## SnInAg<sub>2</sub> (space group P4/mmm), neutral V<sub>In</sub>, 32-atom cell, from the pure elements
PET-OMat-S (machine-learned potential) results
defect formation energy: 0.25 eV

## ordered Sn<sub>0.75</sub>Ge<sub>0.25</sub>O<sub>2</sub> (space group Cmmm), neutral V<sub>O</sub> (site 3 of 3), 24-atom cell, from the pure elements
DFT (LDA) results
remark: doubtful: it includes the strain energy of another functional's geometry
defect formation energy: 3.97 eV

## ordered In<sub>0.25</sub>Al<sub>0.75</sub>N (space group Pm), neutral V<sub>N</sub> (site 3 of 4), 32-atom cell, from the pure elements
DFT-PBE results
defect formation energy: 4.06 eV

## indium metal (space group R-3m), neutral B<sub>i</sub>, 27-atom cell, from the pure elements
DFT (LDA) results
defect formation energy: 2.07 eV

## SnGe4SeTe4 (space group Cm), neutral Se-on-Te antisite (site 2 of 4), 30-atom cell, from the pure elements
DFT-PBEsol results
remark: doubtful: it includes the strain energy of another functional's geometry
defect formation energy: -0.01 eV

## B2 AlIr (space group Pm-3m), neutral H<sub>i</sub>, 32-atom cell, Al-rich
optB88-vdW results
remark: doubtful: it includes the strain energy of another functional's geometry
defect formation energy: 1.80 eV

## ScInO<sub>3</sub> (space group R32), neutral Sc<sub>In</sub>, 40-atom cell, from the pure elements
DFT-r2SCAN results
remark: doubtful: it includes the strain energy of another functional's geometry
defect formation energy: -4.98 eV

## ordered W<sub>0.4</sub>Mo<sub>0.6</sub> (space group C2/m), neutral V<sub>Mo</sub> (site 1 of 2), 25-atom cell, W-rich
DFT-PBE results
remark: doubtful: it includes the strain energy of another functional's geometry
defect formation energy: 2.77 eV

## Ge3Si3C2 (space group P3m1), neutral C vacancy (next to 1 Ge and 3 Si), 32-atom cell, from the pure elements
PET-OMat-S (machine-learned potential) results
defect formation energy: -1.90 eV

## CaPbMo2O8 (space group I-4), neutral Cu interstitial, 24-atom cell, from the pure elements
r²SCAN+rVV10 results
remark: doubtful: it includes the strain energy of another functional's geometry
defect formation energy: 3.05 eV

## Ga3AlAs4 (space group R3m), neutral Ga interstitial, 32-atom cell, from the pure elements
DFT-PBEsol results
defect formation energy: 2.47 eV

## Pt<sub>4</sub>YLaSi<sub>4</sub> (space group Cmmm), neutral V<sub>Pt</sub> (site 1 of 2), 30-atom cell, from the pure elements
DFT-PBE results
remark: doubtful: it includes the strain energy of another functional's geometry
defect formation energy: 2.89 eV